Calculated properties

1. ordered HgBeS0.5Se1.5 (P3m1): r2SCAN average electron effective mass 0.09 m_0
2. KAg2BiCl6 (potassium silver bismuth chloride) (R-3): PBEsol average electron effective mass 0.86 m_0
3. CuAgGa2S2Se2 (P1): PBEsol average electron effective mass 0.08 m_0
4. BaSr2H3O3Br3 (R3): TASK average electron effective mass 0.44 m_0